Computed values

tetragonal CrFe5Pd2 [I4/mmm]; DFT-r2SCAN (remark: doubtful); min. optical phonon freq. at Γ (imag. as negative): 104.5 cm^-1
monoclinic Cu8In2Sb [C2/m]; SevenNet-0 (machine-learned potential) (remark: doubtful); min. optical phonon freq. at Γ (imag. as negative): -29.52 cm^-1
tetragonal CuZrP2 [P4/nmm]; PET-OMat-S (machine-learned potential); min. optical phonon freq. at Γ (imag. as negative): 99.08 cm^-1
Sc4Sb2PS [P4/mmm]; DFT-PBEsol; min. optical phonon freq. at Γ (imag. as negative): 67.93 cm^-1
Mg4Pt2PdCu [R-3m]; PET-OMat-S (machine-learned potential); min. optical phonon freq. at Γ (imag. as negative): 66.20 cm^-1
tetragonal Ti5Co4Al [P4/mmm]; PET-OMat-S (machine-learned potential); min. optical phonon freq. at Γ (imag. as negative): 64.53 cm^-1
trigonal InGaB2N4 [P3m1]; DFT (LDA); min. optical phonon freq. at Γ (imag. as negative): 72.36 cm^-1
Y3Tl [Pm-3m], +0.75% biaxial strain in the (111) plane; DFT-r2SCAN; min. optical phonon freq. at Γ (imag. as negative): 78.77 cm^-1
orthorhombic Ga2AlAs2P [Imm2]; DFT-PBEsol; min. optical phonon freq. at Γ (imag. as negative): 77.93 cm^-1
triclinic C8H8Fe2N8O4S2 [P-1], 0.5 GPa; rVV10 (remark: doubtful: the cell isn't fully relaxed); min. optical phonon freq. at Γ (imag. as negative): 30.07 cm^-1
orthorhombic TiNiSi4 [F222]; MACE-MPA-0 (machine-learned potential); min. optical phonon freq. at Γ (imag. as negative): 84.17 cm^-1
monoclinic NiAgRu6 [P2/m]; DFT-r2SCAN; min. optical phonon freq. at Γ (imag. as negative): 72.44 cm^-1